Compound  Symmetry  Theory  Calculated band gap [eV]
Ag2 S1 Te3 Y2  Cm  HSE06  1.15